First-principles data

At the r²SCAN+rVV10 level, the Mössbauer hyperfine parameters of 155Gd in rhombohedral FrGdTe₂ (R-3m) shows a gadolinium isomer shift δ_IS (rel. to source in SmPd₃ matrix) of 0.54 mm/s, a quadrupole coupling eQV_zz at the Gd site of 0.54 mm/s, a V_zz at the Gd nucleus of 1.23 ×10²¹ V/m² and an electric field gradient asymmetry η at the gadolinium nucleus of 0.05.

At the r²SCAN+rVV10 level, the Mössbauer hyperfine parameters of 155Gd in monoclinic KGdSiS₄ (P2₁) shows a gadolinium isomer shift δ_IS (rel. to source in SmPd₃ matrix) of 0.56 mm/s, a quadrupole coupling eQV_zz at the Gd site of -3.42 mm/s, a V_zz at the Gd nucleus of -7.78 ×10²¹ V/m² and an electric field gradient asymmetry η at the gadolinium nucleus of 0.92.

According to r²SCAN, the Mössbauer hyperfine parameters of 155Gd in tetragonal GdFeCoSi₂ (I-4m2) has a gadolinium isomer shift δ_IS (rel. to source in SmPd₃ matrix) of 0.47 mm/s, a quadrupole coupling eQV_zz at the Gd site of -4.06 mm/s, a V_zz at the Gd nucleus of -9.22 ×10²¹ V/m² and an electric field gradient asymmetry η at the gadolinium nucleus of 0.00.

At the r²SCAN level, the Mössbauer hyperfine parameters of 155Gd in monoclinic Ba₄GdPt₃O₁₂ (C2/m) shows a gadolinium isomer shift δ_IS (rel. to source in SmPd₃ matrix) of 0.46 mm/s, a quadrupole coupling eQV_zz at the Gd site of -1.76 mm/s, a V_zz at the Gd nucleus of -4.01 ×10²¹ V/m² and an electric field gradient asymmetry η at the gadolinium nucleus of 0.16.

According to r²SCAN, the Mössbauer hyperfine parameters of 155Gd in tetragonal Gd₂CoAl₄Ge₂ (I4/mmm) has a gadolinium isomer shift δ_IS (rel. to source in SmPd₃ matrix) of 0.54 mm/s, a quadrupole coupling eQV_zz at the Gd site of 1.77 mm/s, a V_zz at the Gd nucleus of 4.02 ×10²¹ V/m² and an electric field gradient asymmetry η at the gadolinium nucleus of 0.06.

According to r²SCAN, the Mössbauer hyperfine parameters of 155Gd in cubic GdCu₅ has a gadolinium isomer shift δ_IS (rel. to source in SmPd₃ matrix) of 0.21 mm/s, a quadrupole coupling eQV_zz at the Gd site of -0.07 mm/s, a V_zz at the Gd nucleus of -0.16 ×10²¹ V/m² and an electric field gradient asymmetry η at the gadolinium nucleus of 0.00.

According to r²SCAN, the Mössbauer hyperfine parameters of 155Gd in cubic Ba₂GdAmO₆ (Fm-3m) has a gadolinium isomer shift δ_IS (rel. to source in SmPd₃ matrix) of 0.41 mm/s, a quadrupole coupling eQV_zz at the Gd site of -0.01 mm/s, a V_zz at the Gd nucleus of -0.014 ×10²¹ V/m² and an electric field gradient asymmetry η at the gadolinium nucleus of 0.00.

According to r²SCAN, the 155Gd Mössbauer spectrum of CaGdCuS3 (Cmcm) has a gadolinium isomer shift δ_IS (rel. to source in SmPd₃ matrix) of 0.54 mm/s, a quadrupole coupling eQV_zz at the Gd site of 2.30 mm/s, a V_zz at the Gd nucleus of 5.22 ×10²¹ V/m² and an electric field gradient asymmetry η at the gadolinium nucleus of 0.23.

According to r²SCAN, the Mössbauer hyperfine parameters of 155Gd in orthorhombic BaGdAuS₃ (Cmcm) has a gadolinium isomer shift δ_IS (rel. to source in SmPd₃ matrix) of 0.58 mm/s, a quadrupole coupling eQV_zz at the Gd site of 2.68 mm/s, a V_zz at the Gd nucleus of 6.08 ×10²¹ V/m² and an electric field gradient asymmetry η at the gadolinium nucleus of 0.13.

According to r²SCAN, the Mössbauer hyperfine parameters of 155Gd in orthorhombic Gd₂Ni₂Cu (Immm) has a gadolinium isomer shift δ_IS (rel. to source in SmPd₃ matrix) of 0.06 mm/s, a quadrupole coupling eQV_zz at the Gd site of 4.06 mm/s, a V_zz at the Gd nucleus of 9.23 ×10²¹ V/m² and an electric field gradient asymmetry η at the gadolinium nucleus of 0.21.

At the r²SCAN level, the 155Gd Mössbauer spectrum of GdPuMn2As2O2 (P4mm) shows a gadolinium isomer shift δ_IS (rel. to source in SmPd₃ matrix) of 0.55 mm/s, a quadrupole coupling eQV_zz at the Gd site of 7.16 mm/s, a V_zz at the Gd nucleus of 16.3 ×10²¹ V/m² and an electric field gradient asymmetry η at the gadolinium nucleus of 0.03.

According to r²SCAN, the Mössbauer hyperfine parameters of 155Gd in tetragonal GdAg₂ (I4/mmm) has a gadolinium isomer shift δ_IS (rel. to source in SmPd₃ matrix) of 0.25 mm/s, a quadrupole coupling eQV_zz at the Gd site of 0.10 mm/s, a V_zz at the Gd nucleus of 0.22 ×10²¹ V/m² and an electric field gradient asymmetry η at the gadolinium nucleus of 0.30.

At the r²SCAN level, the Mössbauer hyperfine parameters of 155Gd in orthorhombic Gd₂YIrAu₂In₃ (Amm2) shows a gadolinium isomer shift δ_IS (rel. to source in SmPd₃ matrix) of 0.37 mm/s, a quadrupole coupling eQV_zz at the Gd site of 1.15 mm/s, a V_zz at the Gd nucleus of 2.62 ×10²¹ V/m² and an electric field gradient asymmetry η at the gadolinium nucleus of 0.86.

At the r²SCAN level, the Mössbauer hyperfine parameters of 155Gd in orthorhombic GdThB₈ (Cmmm) shows a gadolinium isomer shift δ_IS (rel. to source in SmPd₃ matrix) of 0.68 mm/s, a quadrupole coupling eQV_zz at the Gd site of -2.49 mm/s, a V_zz at the Gd nucleus of -5.65 ×10²¹ V/m² and an electric field gradient asymmetry η at the gadolinium nucleus of 0.93.

According to r²SCAN+rVV10, the Mössbauer hyperfine parameters of 155Gd in rhombohedral GdBrF₂ (R-3m) has a gadolinium isomer shift δ_IS (rel. to source in SmPd₃ matrix) of 0.63 mm/s, a quadrupole coupling eQV_zz at the Gd site of 2.64 mm/s, a V_zz at the Gd nucleus of 6.00 ×10²¹ V/m² and an electric field gradient asymmetry η at the gadolinium nucleus of 0.00.

At the r²SCAN level, the Mössbauer hyperfine parameters of 155Gd in cubic GdMg₃ (Fm-3m) shows a gadolinium isomer shift δ_IS (rel. to source in SmPd₃ matrix) of 0.42 mm/s, a quadrupole coupling eQV_zz at the Gd site of -0.94 mm/s, a V_zz at the Gd nucleus of -2.13 ×10²¹ V/m² and an electric field gradient asymmetry η at the gadolinium nucleus of 0.00.

According to r²SCAN, the Mössbauer hyperfine parameters of 155Gd in monoclinic CsGdFeO₃ (P2₁/m) has a gadolinium isomer shift δ_IS (rel. to source in SmPd₃ matrix) of 0.54 mm/s, a quadrupole coupling eQV_zz at the Gd site of 8.33 mm/s, a V_zz at the Gd nucleus of 18.9 ×10²¹ V/m² and an electric field gradient asymmetry η at the gadolinium nucleus of 0.99.

At the r²SCAN level, the Mössbauer hyperfine parameters of 155Gd in tetragonal Gd₂Sc₂Tl₂O (I4/mmm) shows a gadolinium isomer shift δ_IS (rel. to source in SmPd₃ matrix) of 0.47 mm/s, a quadrupole coupling eQV_zz at the Gd site of 2.53 mm/s, a V_zz at the Gd nucleus of 5.75 ×10²¹ V/m² and an electric field gradient asymmetry η at the gadolinium nucleus of 0.19.

At the r²SCAN level, the 155Gd Mössbauer spectrum of Gd2HfO5 (C2/c) shows a gadolinium isomer shift δ_IS (rel. to source in SmPd₃ matrix) of 0.48 mm/s, a quadrupole coupling eQV_zz at the Gd site of -6.88 mm/s, a V_zz at the Gd nucleus of -15.6 ×10²¹ V/m² and an electric field gradient asymmetry η at the gadolinium nucleus of 0.69.

At the r²SCAN level, the Mössbauer hyperfine parameters of 155Gd in tetragonal gadolinium nickel borocarbide (I4/mmm) shows a gadolinium isomer shift δ_IS (rel. to source in SmPd₃ matrix) of 0.56 mm/s, a quadrupole coupling eQV_zz at the Gd site of 6.30 mm/s, a V_zz at the Gd nucleus of 14.3 ×10²¹ V/m² and an electric field gradient asymmetry η at the gadolinium nucleus of 0.00.

According to r²SCAN+rVV10, the Mössbauer hyperfine parameters of 155Gd in monoclinic Gd₂Sc₂BI₅ (C2/m) has a gadolinium isomer shift δ_IS (rel. to source in SmPd₃ matrix) of 0.44 mm/s, a quadrupole coupling eQV_zz at the Gd site of 4.99 mm/s, a V_zz at the Gd nucleus of 11.3 ×10²¹ V/m² and an electric field gradient asymmetry η at the gadolinium nucleus of 0.63.

At the r²SCAN level, the Mössbauer hyperfine parameters of 155Gd in monoclinic RbGdTe₂O₈ (C2/c) shows a gadolinium isomer shift δ_IS (rel. to source in SmPd₃ matrix) of 0.56 mm/s, a quadrupole coupling eQV_zz at the Gd site of 2.78 mm/s, a V_zz at the Gd nucleus of 6.32 ×10²¹ V/m² and an electric field gradient asymmetry η at the gadolinium nucleus of 0.75.

At the r²SCAN+rVV10 level, the Mössbauer hyperfine parameters of 155Gd in orthorhombic CsLiGd₂S₄ (Cmcm) shows a gadolinium isomer shift δ_IS (rel. to source in SmPd₃ matrix) of 0.52 mm/s, a quadrupole coupling eQV_zz at the Gd site of 1.75 mm/s, a V_zz at the Gd nucleus of 3.99 ×10²¹ V/m² and an electric field gradient asymmetry η at the gadolinium nucleus of 0.64.

At the r²SCAN level, the Mössbauer hyperfine parameters of 155Gd in orthorhombic Ba₂Gd(CO₃)₂F₃ (Pbcn) shows a gadolinium isomer shift δ_IS (rel. to source in SmPd₃ matrix) of 0.60 mm/s, a quadrupole coupling eQV_zz at the Gd site of 1.39 mm/s, a V_zz at the Gd nucleus of 3.15 ×10²¹ V/m² and an electric field gradient asymmetry η at the gadolinium nucleus of 0.54.

At the r²SCAN level, the Mössbauer hyperfine parameters of 155Gd in trigonal Cs₃GdSb₂O₆ (P-3m1) shows a gadolinium isomer shift δ_IS (rel. to source in SmPd₃ matrix) of 0.57 mm/s, a quadrupole coupling eQV_zz at the Gd site of 1.07 mm/s, a V_zz at the Gd nucleus of 2.44 ×10²¹ V/m² and an electric field gradient asymmetry η at the gadolinium nucleus of 0.00.

At the r²SCAN level, the Mössbauer hyperfine parameters of 155Gd in orthorhombic GdRhPt (Imma) shows a gadolinium isomer shift δ_IS (rel. to source in SmPd₃ matrix) of 0.28 mm/s, a quadrupole coupling eQV_zz at the Gd site of -0.09 mm/s, a V_zz at the Gd nucleus of -0.198 ×10²¹ V/m² and an electric field gradient asymmetry η at the gadolinium nucleus of 0.82.

According to r²SCAN, the Mössbauer hyperfine parameters of 155Gd in orthorhombic KGdNiO₃ (Cmcm) has a gadolinium isomer shift δ_IS (rel. to source in SmPd₃ matrix) of 0.50 mm/s, a quadrupole coupling eQV_zz at the Gd site of 9.27 mm/s, a V_zz at the Gd nucleus of 21.1 ×10²¹ V/m² and an electric field gradient asymmetry η at the gadolinium nucleus of 0.61.

At the r²SCAN level, the Mössbauer hyperfine parameters of 155Gd in monoclinic GdBiO₄ (C2/c) shows a gadolinium isomer shift δ_IS (rel. to source in SmPd₃ matrix) of 0.53 mm/s, a quadrupole coupling eQV_zz at the Gd site of -4.05 mm/s, a V_zz at the Gd nucleus of -9.19 ×10²¹ V/m² and an electric field gradient asymmetry η at the gadolinium nucleus of 0.17.

According to r²SCAN+rVV10, the Mössbauer hyperfine parameters of 155Gd in hexagonal GdScH₂Cl₄ (P-6m2) has a gadolinium isomer shift δ_IS (rel. to source in SmPd₃ matrix) of 0.54 mm/s, a quadrupole coupling eQV_zz at the Gd site of 5.05 mm/s, a V_zz at the Gd nucleus of 11.5 ×10²¹ V/m² and an electric field gradient asymmetry η at the gadolinium nucleus of 0.01.

At the r²SCAN+rVV10 level, the 155Gd Mössbauer spectrum of Cs2Gd2Bi2S (I4/mmm) shows a gadolinium isomer shift δ_IS (rel. to source in SmPd₃ matrix) of 0.50 mm/s, a quadrupole coupling eQV_zz at the Gd site of 7.06 mm/s, a V_zz at the Gd nucleus of 16.0 ×10²¹ V/m² and an electric field gradient asymmetry η at the gadolinium nucleus of 0.98.

At the r²SCAN level, the Mössbauer hyperfine parameters of 155Gd in orthorhombic GdZr₂F₁₁ (Ibam) shows a gadolinium isomer shift δ_IS (rel. to source in SmPd₃ matrix) of 0.64 mm/s, a quadrupole coupling eQV_zz at the Gd site of 5.20 mm/s, a V_zz at the Gd nucleus of 11.8 ×10²¹ V/m² and an electric field gradient asymmetry η at the gadolinium nucleus of 0.24.

At the r²SCAN+rVV10 level, the 155Gd Mössbauer spectrum of Gd2(C3H2O6)3·6H2O (R32) shows a gadolinium isomer shift δ_IS (rel. to source in SmPd₃ matrix) of 0.59 mm/s, a quadrupole coupling eQV_zz at the Gd site of -1.84 mm/s, a V_zz at the Gd nucleus of -4.19 ×10²¹ V/m² and an electric field gradient asymmetry η at the gadolinium nucleus of 0.00.